Compound; Space group; Case; Theory; Result
Pt2CoAl; P4/mmm; -; optPBE-vdW; atomic volume 14.1 Å3/atom
indium aluminum nitride In2AlN3; I-4m2; -0.75% biaxial strain in the (001) plane; AM05; theoretical min. direct gap 0.520 eV
zinc aluminum boride ZnAl2B6; P6/mmm; -; DFT (PBEsol); incompressibility 191 GPa
indium aluminum oxide InAlO3; R3m; +1.5% uniaxial strain along [11-20]; r2SCAN+rVV10; atomic volume 10.9 Å3/atom